Simulation summary

Task: estimate the DFT-r2SCAN result for the (30-34) twin boundary in WC-type WC (remark: a lower structure may exist).
Answer: smallest distance between two C atoms 2.60 angstrom, nearest-neighbor C-W distance (shortest) 2.06 angstrom and smallest distance between two W atoms 2.63 angstrom

Task: estimate the DFT-r2SCAN result for ScNiB4 (space group Pbam) (relaxed using the r2SCAN functional, c the shortest axis and b the longest).
Answer: areal ballistic conductance for transport normal to the (001) plane 0.580 ×10¹⁵ S/m², areal ballistic conductance for transport normal to the (100) plane 0.426 ×10¹⁵ S/m², areal ballistic conductance for transport normal to the (010) plane 0.303 ×10¹⁵ S/m², areal ballistic conductance for transport normal to the (110) plane 0.397 ×10¹⁵ S/m², areal ballistic conductance for transport normal to the (101) plane 0.549 ×10¹⁵ S/m² and areal ballistic conductance for transport normal to the (011) plane 0.568 ×10¹⁵ S/m²